Simulation summary

- tetragonal Ba4Pb2HfO8 (I4/mmm, #139): WC (remark: doubtful: it includes the strain energy of another functional's geometry) excess enthalpy over a mechanical mixture of Fm-3m Ba6HfO8 and Fm-3m Pb6HfO8 -25.18 meV atom⁻¹